First-principles data

* La7Zn3 (C2/m): r2SCAN spectral width of the hyperbolic regime 0.00 eV, average interband contribution to Im(ε) in the 800–2500 nm range 56
* Ba4Sb2N (I4/mmm): r2SCAN+rVV10 spectral width of the hyperbolic regime 0.22 eV, average interband contribution to Im(ε) in the 800–2500 nm range 1.9